Computed values

| Compound | Space group | Case | lab value | Theory | Remark | Result |
|---|---|---|---|---|---|---|
| MgZnSn3O8 | Cm, no. 8 | neutral vacant oxygen site (VO) (site 3 of 6), pure-element reservoirs, 26-atom supercell | - | r2SCAN | - | formation enthalpy 4.10 eV |
| Ca2YZn3 | - | film, in (110) orientation,, thickness ≈ 8 Å, Mg substituted for the outermost Ca | - | r2SCAN | - | work function 3.65 eV |
| layered perovskite Sr2RuO4 | I4/mmm | P substituting for O (next to 1 Ru), 1 in 20 | - | MACE-MPA-0 (machine-learned potential) | - | energy of substitution 4.44 eV |
| Mg4Zn3 | P63/m | - | - | MVS | - | mean density of states in a window of roughly ±0.4 eV centred on EF 0.247 states/eV per atom |
| KHfO3 | C2/c, no. 15 | (110) face, thickness t = 7.7 Å | - | rMS-RPBEl | - | E_vac − E_CBM 0.82 eV |
| Mg3AlSc2Cd2 | Immm, no. 71 | - | - | PET-OMAD-S (machine-learned potential) | - | VRH shear modulus G 28.98 GPa; VRH Young's modulus 74.32 GPa; maximum zone-centre vibrational frequency of the computational cell 258.6 cm-1; Hill-averaged Poisson ratio 0.282; longitudinal wave velocity of the polycrystalline aggregate 4.760 km/s; vt (polycrystal) 2.621 km/s |
| Ir3Rh5 | P4/mmm, no. 123 | (110) face, thickness t = 5.7 Å | - | optB88-vdW | - | work function 5.45 eV |
| L12 VCo3 | - | (111) face, thickness t = 6.0 Å | - | r2SCAN | doubtful | surface energy σ 2.30 J/m^2 |
| NaCl-type SrS | - | (110) face, thickness t = 10.6 Å | - | TASK | - | E_vac − E_CBM 0.53 eV |
| Fr4Zn2Cd2SbAs3 | Imm2, no. 44 | - | - | LC-ωPBE | - | atomic volume 34.2 Å³ per atom |
| ScHfPd6 | P4/mmm | Ni substituting for Pd (next to 4 Hf and 8 Pd), 1 in 24 | - | HSE06 | doubtful: the average over energy may be far from the value at the Fermi level itself, and can even change the other way | mean density of states in a window of roughly ±0.4 eV centred on EF 0.167 states/eV per atom |
| MnAuZn2 | I-4m2, no. 119 | neutral manganese on the zinc site (MnZn) (site 2 of 2), pure-element reservoirs, 32-atom supercell | - | PBEsol | - | formation enthalpy 0.84 eV |
| La2Co2PbGe3Si2 | C2, no. 5 | - | - | MACE-MPA-0 (machine-learned potential) | - | bulk modulus B 89 GPa |
| V9Ir | C2/m, no. 12 | (110) face, thickness t = 7.9 Å | - | HSEsol+SOC | - | work function 4.30 eV |
| YbIr | Pm-3m | - | - | N12 | 4f levels left out | calculated band gap 0.00 eV |
| NiIn2GeO6 | R3 | neutral Ge-on-Ni antisite, 40-atom cell | - | r2SCAN | - | net spin magnetisation per cell 6 Bohr magnetons; maximum local spin moment 1.678 Bohr magnetons |
| HfZrNb3MoN6 | Amm2, no. 38 | - | - | PBEsol | - | mean density of states in a window of roughly ±0.4 eV centred on EF 0.361 states/eV per atom; maximum zone-centre vibrational frequency of the computational cell 652.3 cm-1; mixing energy relative to Hf2Nb3MoN6 and Zr2Nb3MoN6 in the Amm2 structure 1.468 meV/atom |
| Ag12CuIn3 | P4/mmm, no. 123 | - | - | HSE03 | doubtful | mean density of states in a window of roughly ±0.4 eV centred on EF 0.277 states/eV per atom |
| Sc5Ru4Ga | P4/mmm, no. 123 | neutral vacant scandium site (VSc) (site 2 of 3), pure-element reservoirs, 40-atom supercell | - | r2SCAN+rVV10 | - | formation enthalpy 5.36 eV |
| YAu2Ga2 | Cmme, no. 67 | cadmium replacing gallium (CdGa) (4-fold site), 1 out of 12 | - | r2SCAN | - | energy of substitution 0.50 eV |
| Sb2Se3 | P21/c, no. 14 | ultrathin sheet, layer count 2 | bulk Sb2Se3 (Pnma): band gap 1.2 eV (300 K) | HSE06+D3(BJ) | - | calculated band gap 1.60 eV |
| GaAlSSe2 | Cc | - | - | r2SCAN | - | atomic volume 24.3 Å³ per atom |
| Li2InGaSe4 | I-4 | Si substituting for Ga, 1 in 5 | - | r2SCAN+rVV10 | - | energy of substitution 2.24 eV |
| Ru2PtCuAl2 | P4/mmm | - | - | GAM | doubtful: it includes the strain energy of another functional's geometry | ΔHf -0.38 eV atom⁻¹ |